{"formula": "monoclinic ordered Zr0.25Ti0.75Te3", "sg": "Cm", "xc": "HSE06+D3(BJ)", "remark": "doubtful: it includes the strain energy of another functional's geometry", "enthalpy of formation [eV per atom]": -0.6}
{"formula": "A15 Ta3Sn", "case": "substitutional Si on the Sn site (Si_Sn), 1 out of 8", "xc": "PBEsol", "electronic DOS in a window of about ±0.4 eV centered on the Fermi energy [states/eV per atom]": 0.941}
{"formula": "trigonal K3ZrNb2O9", "sg": "P-3m1", "case": "substitutional Ta on the Nb site (Ta_Nb), 1 out of 6", "xc": "r2SCAN+SOC", "electronic DOS in a window of about ±0.4 eV centered on the Fermi energy [states/eV per atom]": 0.391}
{"formula": "(110)-oriented orthorhombic K2LiGaAs2 surface", "sg": "Cmce", "case": "9.6 Å slab", "xc": "HSE06", "VBM depth below vacuum [eV]": 3.6}
{"formula": "monoclinic ordered In0.8Ga0.2P0.2As0.8", "sg": "Cm", "xc": "MACE-MPA-0 (machine-learned potential)", "lowest q = 0 optical phonon frequency ν_opt (minus sign if imaginary) [cm^-1]": 51.83}
{"formula": "VWSn", "sg": "I4/mmm", "case": "(101) surface, 12.5 Å film", "xc": "AM05", "electronic DOS in a window of about ±0.2 eV centered on the Fermi energy [states/eV per atom]": 0.966}
{"formula": "rhombohedral Ca4Y3ScTe8", "sg": "R-3m", "case": "neutral Sc interstitial (Sc_i), 32-site supercell", "xc": "HSE06", "electronic DOS in a window of about ±0.4 eV centered on the Fermi energy [states/eV per atom]": 0.393}
{"formula": "triclinic ordered Hf0.5Zr0.5GeO4", "sg": "P-1", "xc": "r2SCAN+rVV10", "remark": "doubtful: it includes the strain energy of another functional's geometry", "excess enthalpy over a mechanical mixture of P21/c ZrGeO4 and P21/c HfGeO4 [meV/atom]": 0.734}